mono-H-terminated Si(100)-(2×1) (one H bonded to each dimer atom), etch step H2O2(g) → H2O (near the surface, with no covalent bond to it) + O (on the site's own Si and its neighbour Si), with the surface's Si-Si parted (the first reaction of H2O2 near the Si-Si back bond of (*O)(*Si)(*SiH)SiH; O inserted in one of its back bonds), in-plane supercell area: 1.18 nm2
functional: transition-state theory on HSE06-D3(BJ)//r²SCAN+rVV10
remark: r2SCAN+rVV10 missed its lab check on barriers; another bond may react more easily
log10 of the rate of passing over the activation barrier in s⁻¹ per available site, gas reactant at 1 Torr, 25 °C: -8.2
log10 of the rate of passing over the activation barrier in s⁻¹ per available site, gas reactant at 1 Torr, 250 °C: -3.7
log10 of the rate of passing over the activation barrier in s⁻¹ per available site, gas reactant at 1 Torr, 600 °C: -1.1
log10 of the kinetic constant in s⁻¹ for the adsorbed molecule passing over the barrier at 25 °C: -2.1
log10 of the kinetic constant in s⁻¹ for the adsorbed molecule passing over the barrier at 250 °C: 4.1
log10 of the kinetic constant in s⁻¹ for the adsorbed molecule passing over the barrier at 600 °C: 7.4

α-cristobalite SiO2(101) at a surface fluorine density of 4.9 nm⁻², etch step (*O)3SiF + F(g) → (*O)2SiF2 + *O• (F• breaking the Si-O back bond, from the Si side), in-plane supercell area: 1.63 nm2
functional: transition-state theory on ωB97M-V//r²SCAN+rVV10 with a CCSD(T) cluster correction
remark: this method missed its lab check on barriers; a barrierless path may exist; semilocal DFT tends to lower or remove radicals' barriers
log10 of the rate of passing over the activation barrier in s⁻¹ per available site, gas reactant at 1 Torr, 25 °C: -2.0
log10 of the rate of passing over the activation barrier in s⁻¹ per available site, gas reactant at 1 Torr, 250 °C: 0.6
log10 of the rate of passing over the activation barrier in s⁻¹ per available site, gas reactant at 1 Torr, 600 °C: 2.0